Computed values

formula  space group  system  functional  average volume per atom [Å³ per atom]
SnZrGe₂O₈  Cmmm, no. 65  1/1 superlattice  r2SCAN meta-GGA  10.9
Mo3Mg  Pm-3n  -  HSE06 hybrid DFT  15.5
Ir₂CaSrO₆  Amm2, no. 38  1/1 superlattice  HSE06 hybrid DFT  11.7
Ni₂TiSi₂  I4/mmm, no. 139  -  r2SCAN meta-GGA  12.7